Computed values

Task: estimate the r2SCAN result for rhombohedral cesium chromium oxide (Cs3Cr4O12) [R3, no. 146].
Answer: ρ_calc 3.52 g/cm3, decomposition energy (negative if stable) 13 meV per atom and E_coh 4.73 eV/atom

Task: estimate the r2SCAN result for rhombohedral Zr-V-Co compound Zr2V3Co [R-3m, no. 166].
Answer: ρ_calc 6.91 g/cm3, E_coh 5.12 eV/atom and N(E_F) 0.60 per eV per atom

Task: estimate the vdW-DF-cx result for trigonal lanthanum ruthenium iodide (LaRuI) [P-3m1, no. 164].
Answer: ρ_calc 6.60 g/cm3, decomposition energy (negative if stable) 106 meV per atom and N(E_F) 0.77 per eV per atom

Task: estimate the r2SCAN+U result for monoclinic iron molybdenum oxide (FeMo2O7) [C2/c, no. 15].
Answer: ρ_calc 3.12 g/cm3 and decomposition energy (negative if stable) 31 meV per atom

Task: estimate the r2SCAN+U result for rhombohedral Mn2FeAsO6 [R3, no. 146].
Answer: ρ_calc 5.27 g/cm3 and decomposition energy (negative if stable) 31 meV per atom

Q: What does PBE give for hexagonal titanium tantalum boride (Ti2TaB6) [P6/mmm, no. 191]?
A: The ρ_calc is 7.18 g/cm3, the decomposition energy (negative if stable) is -15 meV per atom, the E_coh is 7.21 eV/atom and the N(E_F) is 0.23 per eV per atom.

Q: What does r2SCAN+U give for orthorhombic sodium thallium chromium oxide (NaTl2CrO4) [Imm2, no. 44]?
A: The ρ_calc is 5.83 g/cm3 and the decomposition energy (negative if stable) is 76 meV per atom.

Q: What does r2SCAN+U+rVV10 give for NaMnRuBr6 [P312]?
A: The ρ_calc is 4.78 g/cm3.

Task: estimate the r2SCAN result for hexagonal tungsten manganese phosphide (WMnP2) [P6_3/mmc, no. 194].
Answer: ρ_calc 8.94 g/cm3, decomposition energy (negative if stable) -23 meV per atom, E_coh 5.01 eV/atom and N(E_F) 0.43 per eV per atom

Task: estimate the r2SCAN+rVV10 result for rock-salt neodymium antimonide.
Answer: ρ_calc 6.81 g/cm3, decomposition energy (negative if stable) -264 meV per atom and N(E_F) 0.12 per eV per atom

Task: estimate the PBE result for monoclinic Ba-Mg-Sn compound BaMgSn5 [Cc, no. 9].
Answer: ρ_calc 4.98 g/cm3, decomposition energy (negative if stable) 61 meV per atom and E_coh 3.00 eV/atom

Q: What does r2SCAN give for rhombohedral Mn2Rh4Se3S5 [R3m, no. 160]?
A: The ρ_calc is 5.75 g/cm3, the decomposition energy (negative if stable) is 19 meV per atom and the E_coh is 4.32 eV/atom.

Task: estimate the r2SCAN+rVV10 result for hexagonal calcium nitride (Ca3N) [P6_3/mcm, no. 193].
Answer: ρ_calc 1.91 g/cm3, decomposition energy (negative if stable) 28 meV per atom, E_coh 3.53 eV/atom and N(E_F) 0.46 per eV per atom

Q: What does PBE give for B2 HfIr [Pm-3m, no. 221]?
A: The ρ_calc is 17.34 g/cm3, the decomposition energy (negative if stable) is 96 meV per atom, the E_coh is 7.72 eV/atom and the N(E_F) is 0.89 per eV per atom.

Q: What does r2SCAN+U give for CuMoF4 [I41md]?
A: The ρ_calc is 4.75 g/cm3 and the decomposition energy (negative if stable) is 149 meV per atom.

Q: What does r2SCAN+rVV10 give for tetragonal RbTaN2Br6 [I-4m2, no. 119]?
A: The ρ_calc is 4.39 g/cm3 and the E_coh is 3.83 eV/atom.

Task: estimate the r2SCAN result for Ca4FeO5 [R-3m].
Answer: ρ_calc 3.83 g/cm3, decomposition energy (negative if stable) 73 meV per atom and E_coh 5.52 eV/atom

Q: What does PBE give for tetragonal barium aluminum silicide (BaAl2Si2) [I4/mmm, no. 139]?
A: The ρ_calc is 3.64 g/cm3, the decomposition energy (negative if stable) is 10 meV per atom, the E_coh is 3.88 eV/atom and the N(E_F) is 0.21 per eV per atom.

Q: What does r2SCAN+rVV10 give for tetragonal sodium neodymium telluride (NaNdTe2) [I4_1/amd, no. 141]?
A: The ρ_calc is 5.35 g/cm3 and the decomposition energy (negative if stable) is 23 meV per atom.

Q: What does r2SCAN give for K2HfBr6 [P21/c]?
A: The ρ_calc is 4.01 g/cm3, the decomposition energy (negative if stable) is -60 meV per atom and the E_coh is 3.63 eV/atom.

Task: estimate the PBE result for monoclinic Na4EuSi2Se6 [C2, no. 5].
Answer: ρ_calc 3.81 g/cm3, decomposition energy (negative if stable) -9 meV per atom and E_coh 3.48 eV/atom
As measured, Na4EuSi2Se6 (monoclinic) has a density of 3.908 g/cm³ (single crystal, calculated from X-ray cell).

Task: estimate the r2SCAN+rVV10 result for KAuO2 [Cmcm].
Answer: ρ_calc 6.15 g/cm3, decomposition energy (negative if stable) 30 meV per atom and E_coh 3.52 eV/atom
Experiment gives KAuO2 (Pmmm) a density of 7.06 g/cm³ (X-ray powder diffraction).

Q: What does r2SCAN give for tetragonal sodium lanthanum copper telluride (NaLa2CuTe6) [P4/nmm, no. 129]?
A: The ρ_calc is 6.31 g/cm3, the decomposition energy (negative if stable) is 17 meV per atom, the E_coh is 3.81 eV/atom and the N(E_F) is 0.30 per eV per atom.

Q: What does r2SCAN+rVV10 give for orthorhombic Y2ICl5 [Amm2, no. 38]?
A: The ρ_calc is 2.99 g/cm3, the decomposition energy (negative if stable) is 104 meV per atom and the E_coh is 4.50 eV/atom.